Simulation summary

Cd4 Mn1 S4 Se1 (I-4, No. 82) was studied in DFT (PBEsol) (remark: without LO-TO splitting), where its highest-frequency Γ mode without LO–TO splitting equals 300 cm^-1.
TaNb2Co9 (R-3m) was studied in r2SCAN meta-GGA (remark: without LO-TO splitting), where its highest-frequency Γ mode without LO–TO splitting equals 297 cm^-1.
Ga2 Mg4 Sr1 (Cmmm, No. 65) was studied in PET-OMAD-S (machine-learned potential) (remark: without LO-TO splitting), where its highest-frequency Γ mode without LO–TO splitting equals 252 cm^-1.
Within r2SCAN meta-GGA, Br6 In1 Sn1 Y1 (P312, No. 149) (remark: without LO-TO splitting) is found to have a highest-frequency Γ mode without LO–TO splitting of 182 cm^-1.